[RPBE on r2SCAN+rVV10 geometries] one Ru atom on a perfect, vacancy-free 1H-MoS2 ML sheet (freestanding) (remark: not checked against measurements; assumes that the spin changes freely): energy barrier for passing through the monolayer from the landing site = 3.54 eV
[r2SCAN+rVV10] one cesium atom on an unsupported, defect-free hexagonal bilayer of SiO2 (remark: not checked against measurements): energy barrier for passing through the monolayer from the landing site = 2.90 eV